Simulation summary

r²SCAN+rVV10 predicts that the etch step (*N)2(*NH)Hf(NH2) + HF(g) → (*N)2(*NH)HfF + NH3(g) (HF replacing NH2; Hf in place of the reacting Si atom; the site also has a dative bond to *NH) on NH2/NH-terminated β-Si3N4(0001) (6.0 NH2/nm², 6.0 NH/nm²) (1.50 nm² cell) (remark: a proton is already shared or passed in the adsorbed state) has a ΔZPE_ads (before reaction) of 0.15 eV.